DFT results

AuLuS2 [R-3m, no. 166]; HSE; volume: 25.6 Å³ per atom
Th(CO3)(OH)2 [P21]; HSE; calculated band gap: 6.59 eV
MoO2 [Pbcn, no. 60]; r²SCAN; magnetic moment: 0.00 μB per atom
Sr8Al12SnO24 [Pm-3m], (221) surface; r²SCAN (remark: may be polar); surface energy: 1.19 J/m²